{"compound": "bare W(110) versus amorphous SiO2 with 4.1 OH per nm²", "system": "initial uptake of WCl5 after the inhibitor bis(dimethylamino)dimethylsilane (100 Pa; a full layer wherever it stays), precursor at 10 Pa", "method": "transition-state theory on r²SCAN+rVV10 (no better than guessing on published processes)", "remark": "this method missed its lab check on sticking probabilities; first steps on ideal surfaces, not a film's selectivity; one patch of a glass that a learned potential made; the slab has a lower form; this approach missed its lab check on selectivity; uptake on W(110) is rough", "log10 of the ratio of the uptake rate on W(110) to that on SiO2 at 250 °C": 5.2}